Simulation summary

Formula  Space group  Case  Functional  Result
gallium(II) sulfide  No. 187  +3% (0001) biaxial strain, out-of-plane dimension fixed  PBE+D3(BJ)  energy relative to the unstrained cell 15.01 meV/atom; mean in-plane stress, positive in tension 3.713 GPa
M'-yttrium tantalate  -  -2.25% (001) biaxial strain, out-of-plane dimension fixed  LDA  energy relative to the unstrained cell 15.73 meV/atom; mean in-plane stress, positive in tension -10.11 GPa
Pt-Pd compound PtPd  No. 141  shear strain of +3.6% between the [001] and [110] directions  PET-OMAD-S (machine-learned potential)  energy relative to the unstrained cell 4.450 meV/atom; shear stress 2.731 GPa
LiNbO3  C2/m  -1.6% uniaxial strain along [100]  MACE-MPA-0 (machine-learned potential)  energy relative to the unstrained cell 1.449 meV/atom; uniaxial stress, positive in tension -2.248 GPa
barium titanium oxide (Ba4Ti3O10)  No. 64  +2.4% strain along [010], no Poisson relaxation  MACE-MPA-0 (machine-learned potential)  energy relative to the unstrained cell 4.782 meV/atom; uniaxial stress, positive in tension 4.275 GPa
MnP-type nickel germanide  -  -0.8% axial strain in the [100] direction  PET-MAD-S 1.6 (machine-learned potential)  energy relative to the unstrained cell 0.216 meV/atom; uniaxial stress, positive in tension -0.649 GPa
TiSiN2O  Cc  -1% uniaxial strain along [001]  SevenNet-0 (machine-learned potential)  energy relative to the unstrained cell 0.540 meV/atom; uniaxial stress, positive in tension -1.174 GPa
α-quartz silica  -  (0001)-plane biaxial strain: -1%  non-SCC DFTB (tight binding)  energy relative to the unstrained cell 0.583 meV/atom; mean in-plane stress, positive in tension -0.784 GPa
B20 manganese monosilicide  -  +0.8% axial strain in the [111] direction  MACE-MPA-0 (machine-learned potential)  energy relative to the unstrained cell 0.666 meV/atom; uniaxial stress, positive in tension 2.259 GPa
tungsten molybdenum sulfide (WMoS4)  No. 187  (0001)-plane biaxial strain: +1%  PET-OMat-S+D3(BJ) (machine-learned potential)  energy relative to the unstrained cell 2.833 meV/atom; mean in-plane stress, positive in tension 2.575 GPa
ruthenium nickel silicide (RuNiSi2)  No. 4  +1% axial strain in the [010] direction  PBEsol  energy relative to the unstrained cell 0.785 meV/atom; uniaxial stress, positive in tension 2.190 GPa
B1 silicon carbide  -  (001)-plane biaxial strain: +3%  PET-MAD-S 1.6 (machine-learned potential)  energy relative to the unstrained cell 20.34 meV/atom; mean in-plane stress, positive in tension 12.33 GPa
L12 ScIn3  -  -1.5% (111) biaxial strain, out-of-plane dimension fixed  r2SCAN  energy relative to the unstrained cell 5.200 meV/atom; mean in-plane stress, positive in tension -2.430 GPa
Na2SrGeS4  No. 121  +3% axial strain in the [001] direction  PBEsol  energy relative to the unstrained cell 2.892 meV/atom; uniaxial stress, positive in tension 1.371 GPa
magnesium vanadium nitride (Mg4VN4)  No. 215  +2.4% (001) biaxial strain, out-of-plane dimension fixed  MACE-MPA-0 (machine-learned potential)  energy relative to the unstrained cell 13.27 meV/atom; mean in-plane stress, positive in tension 6.854 GPa
MgZnHfSnO6  No. 146  +2.4% strain along [0001], no Poisson relaxation  r2SCAN  energy relative to the unstrained cell 5.075 meV/atom; uniaxial stress, positive in tension 6.220 GPa
tantalum niobium oxide (TaNbO5)  No. 31  +1% strain along [010], no Poisson relaxation  LDA  energy relative to the unstrained cell 1.411 meV/atom; uniaxial stress, positive in tension 3.677 GPa
wurtzite BeO  P63mc  +3.38% shear strain between [0001] and [11-20]  TPSS  energy relative to the unstrained cell 3.412 meV/atom; shear stress 4.615 GPa
In5Ga3P3Sb5  No. 6  (100)-plane biaxial strain: +1.2%  r2SCAN  energy relative to the unstrained cell 2.112 meV/atom; mean in-plane stress, positive in tension 1.029 GPa
bismuth ruthenium oxide (BiRuO3)  No. 161  (0001)-plane biaxial strain: -2.4%  PET-OMAD-S (machine-learned potential)  energy relative to the unstrained cell 14.06 meV/atom; mean in-plane stress, positive in tension -7.593 GPa
barium iron sulfide (BaFe2S3)  No. 63  +1.5% axial strain in the [100] direction  PET-MAD-S 1.6 (machine-learned potential)  energy relative to the unstrained cell 0.902 meV/atom; uniaxial stress, positive in tension 0.974 GPa
Hf3GeO8  P-43m  -1% biaxial strain in the (111) plane  PBE  energy relative to the unstrained cell 2.322 meV/atom; mean in-plane stress, positive in tension -3.257 GPa
strontium magnesium selenide (SrMgSe2)  No. 166  (0001)-plane biaxial strain: +0.75%  PBE  energy relative to the unstrained cell 0.828 meV/atom; mean in-plane stress, positive in tension 0.689 GPa
barium strontium titanium oxide (Ba2SrTi3O9)  No. 65  -2.25% strain along [001], no Poisson relaxation  PBE  energy relative to the unstrained cell 6.690 meV/atom; uniaxial stress, positive in tension -7.363 GPa